Simulation summary

C15b Laves phase CaMgNi4, point defect In(Mg), 1 of 4 replaced
functional: LAK
remark: doubtful: it includes the strain energy of another functional's geometry
substitutional energy: -0.2 eV

FeCoNi (P3m1)
functional: PET-OMat-S (machine-learned potential)
volume: 11 Å³/atom

GaAlP2 (P-4m2), (100) surface, 13.4 Å film
functional: DFT-LDA
E_vac − E_CBM: 4.8 eV

trigonal ordered In0.5Ga0.25Al0.25P (P3m1, trigonal), point defect Si(Al), 1 of 4 replaced
functional: GGA-PBE
substitutional energy: 1.7 eV

cubic yttrium hexaboride (YB6) (Pm-3m, cubic)
functional: optB88-vdW
density of electronic states g(E) within roughly 0.4 eV on either side of the Fermi level: 0.123 states/eV per atom

SnSi3 (R3m), neutral Si-on-Sn antisite, 28-atom cell, Si-rich
functional: WC
remark: doubtful: it includes the strain energy of another functional's geometry
E_form: 0.2 eV

4H-tin disulfide (P6_3mc, hexagonal), nanosheet, 4L
functional: r2SCAN+D3(BJ)
calculated direct band gap: 1.854 eV
observed: bulk SnS2 (CdI2 type (C6), P-3m1): smallest direct gap 2.88 eV (direct transition, optical absorption)

H2FeSO5 (C2/c), neutral O vacancy (3-fold site), 36-atom cell, from the pure elements
functional: LAK
remark: doubtful: it includes the strain energy of another functional's geometry
E_form: 3.1 eV

monoclinic ordered Ge0.5Si0.5O2 (P2_1/c, monoclinic), (010) surface plane, 8.7 Å thick
functional: MACE-MPA-0 (machine-learned potential)
surface energy: 1.0 J m⁻²

BiSbTe3 (P2/m), sheet, 2 layers
functional: PBE+D3(BJ)
hole effective mass (harmonic mean over directions): 0.227 m_e

chalcopyrite ZnSnP2 (I-42d), (110) surface, 6.0 Å film
functional: GGA-PBEsol
E_vac − E_CBM: 5.1 eV
observed: ZnSnP2 (chalcopyrite, I-42d): electron affinity 4.25 eV

thortveitite-type indium disilicate, (110) surface plane, 10.5 Å thick
functional: PBE+D3
VBM depth below vacuum: 7.1 eV

monoclinic GeSiN2O (P2_1, monoclinic), (100) surface plane, 9.7 Å thick
functional: PBE0@PBE
calculated direct band gap: 5.142 eV

trigonal NiAs2O6 (P-31m, trigonal), neutral point defect Ni(As), 27-atom simulation cell
functional: GGA-PBE
avg. 1NN radial relaxation around the defect (+ outward, − inward): 0.025 Å
maximum displacement of a host atom from its unrelaxed position: 0.046 Å

monoclinic ordered Hf0.5Zr0.5STe0.5Se0.5 (C2, monoclinic)
functional: GGA-PBEsol
average electron effective mass: 1.25 m_e

Ge2STe (P21/m)
functional: optB86b-vdW
volume: 24 Å³/atom

trigonal PtSeTe (P3m1, trigonal), nanosheet, 2L
functional: GGA-PBE
remark: doubtful
work function Φ: 5.0 eV

tetragonal CoNiSi4 (P4/mmm, tetragonal), (101) surface plane, 9.3 Å thick
functional: GGA-PBE
work function Φ: 5.0 eV

orthorhombic In2AlAs2Sb (Imm2, orthorhombic), (010) surface plane, 8.6 Å thick
functional: MS2
E_vac − E_CBM: 4.0 eV

CoNi3Si2 (P21/m), (010) surface, 7.3 Å film
functional: DFT-LDA
remark: doubtful: it includes the strain energy of another functional's geometry
surface energy: 2.7 J m⁻²

monoclinic Ag2Cu3Al5 (C2/m, monoclinic), (010) surface plane, 6.2 Å thick
functional: GGA-PBEsol
work function Φ: 4.6 eV

rhombohedral Ti2CN (R-3m, rhombohedral), (11-20) surface plane, 7.5 Å thick
functional: GGA-PBEsol
work function Φ: 3.7 eV

AuCuSn8 (C222)
functional: PET-MAD-S 1.6 (machine-learned potential)
remark: without LO-TO splitting
highest phonon wavenumber at q = 0 (without LO–TO splitting): 152 cm-1

LaNiGa2 (Cmmm), (100) surface, 6.4 Å film
functional: GGA-PBE
calculated band gap: 0.0 eV